First-principles data

- C14 SrMg2 in P63/mmc: time-dependent r2SCAN main peak of electron energy loss by TDDFT 9.9 eV
- MoRe₂B₆ in No. 166: time-dependent r2SCAN main peak of electron energy loss by TDDFT 26.8 eV
- LiSi7B6 in Cmce: time-dependent r2SCAN main peak of electron energy loss by TDDFT 18.3 eV
- Re₇Ir in No. 51: time-dependent r2SCAN main peak of electron energy loss by TDDFT 29.0 eV
- MoReOsB₆ in No. 40: time-dependent r2SCAN main peak of electron energy loss by TDDFT 26.9 eV
- GaMoO₂ in No. 13: time-dependent r2SCAN main peak of electron energy loss by TDDFT 26.0 eV
- MoTc₂C₂ in No. 194: time-dependent LDA main peak of electron energy loss by TDDFT 28.4 eV
- Mo2Os7C in P-6m2: time-dependent r2SCAN main peak of electron energy loss by TDDFT 30.1 eV
- VS₂ in No. 119: time-dependent r2SCAN main peak of electron energy loss by TDDFT 22.6 eV
- B3 AlP: time-dependent r2SCAN main peak of electron energy loss by TDDFT 16.7 eV
- Al₃BS₆ in No. 173: time-dependent r2SCAN main peak of electron energy loss by TDDFT 18.8 eV
- Be₂SiC₂ in No. 115: time-dependent r2SCAN main peak of electron energy loss by TDDFT 23.0 eV